r2SCAN+D4 gives an ultrathin sheet of LiCN4H2O (P-1, triclinic) (1 layer) an energy of formation of -0.42 eV/atom.